Simulation summary

SevenNet-0 (machine-learned potential) run on IrCo2Cu2Al5 in C2/m finished: isotropic shear modulus μ (Hill approximation) = 37.56 GPa, modulus of elasticity (Hill average) = 101.1 GPa, ν_VRH = 0.346, longitudinal acoustic velocity (polycrystalline average) = 4.805 km/s, transverse acoustic velocity vT in polycrystalline form = 2.332 km/s, ΘD (elastic) = 325.6 K